{"compound": "Cs2PtH6", "space_group": "Fm-3m", "system": "Sb atom occupying a Pt lattice site, site fraction 1/4", "method": "DFT (PBEsol)", "remark": "doubtful", "total spin magnetic moment of the cell [μB]": 0.484, "highest spin magnetic moment among all atomic sites [μB]": 0.075}